{"formula": "SnSr₂GeP₄", "sg": "I4̄", "xc": "DFT (r2SCAN)", "hole conductivity effective mass (directional harmonic mean) [m_0]": 0.368}
{"formula": "NaBe4As3", "sg": "R-3m", "xc": "DFT (r2SCAN)", "hole conductivity effective mass (directional harmonic mean) [m_0]": 0.337}